Calculated properties

Within DFT-r2SCAN, TiPd9Te2 (space group P4/mmm) is found to have a real part of the dielectric function at 633 nm of -2.8 and an imaginary permittivity ε″ at 633 nm of 29.

Within DFT-r2SCAN, YRuIrGe2 (space group I-4m2) is found to have a real part of the dielectric function at 633 nm of 5.2 and an imaginary permittivity ε″ at 633 nm of 15.

Within r2SCAN+rVV10, Co<sub>2</sub>Se (space group Cmcm, orthorhombic) is found to have a real part of the dielectric function at 633 nm of -2.4 and an imaginary permittivity ε″ at 633 nm of 20.

As<sub>4</sub>W<sub>5</sub> (space group I4/m, tetragonal) was studied in DFT-r2SCAN, where its real part of the dielectric function at 633 nm equals 5.6 and its imaginary permittivity ε″ at 633 nm equals 24.

Within DFT-r2SCAN, Ga<sub>9</sub>Pd<sub>3</sub>Sr (space group C2/m, monoclinic) is found to have a real part of the dielectric function at 633 nm of -13 and an imaginary permittivity ε″ at 633 nm of 29.

Within DFT-r2SCAN, Ge<sub>2</sub>Mg<sub>3</sub>PtY<sub>3</sub> (space group P-62m, hexagonal) is found to have a real part of the dielectric function at 633 nm of 2.2 and an imaginary permittivity ε″ at 633 nm of 22.

Ba2PtIn6 (space group P-3m1) was studied in DFT-r2SCAN, where its real part of the dielectric function at 633 nm equals -8.4 and its imaginary permittivity ε″ at 633 nm equals 19.

PdRhScZr (space group F-43m, cubic) was studied in DFT-r2SCAN, where its real part of the dielectric function at 633 nm equals -4.2 and its imaginary permittivity ε″ at 633 nm equals 7.9.